Nitrogen substituting for tellurium in MgCdTeSe (R3m) (in the growth that favours it most) was studied in r²SCAN+rVV10 with HSE06 band edges, where its defect formation energy with E$_F$ halfway between the VBM and CBM equals 2.06 eV. Within r²SCAN with HSE06 band edges, selenium on the oxygen site in YBO$_2$Se (Cmc2$_1$) (site 4a at 0 0.12 0.52, in the growth that favours it most) is found to have a defect formation energy with E$_F$ halfway between the VBM and CBM of 1.55 eV. Cu on Ag's site in AgCu2AsS4 (I-42m) (in the growth that favours it most) was studied in r²SCAN with HSE06 band edges, where its defect formation energy with E$_F$ halfway between the VBM and CBM equals 0.20 eV. Within r²SCAN with HSE06 band edges, the magnesium vacancy in MgSiAsP (Cc) (in the growth that favours it most) (remark: further charges may be stable) is found to have a defect formation energy with E$_F$ halfway between the VBM and CBM of 2.15 eV.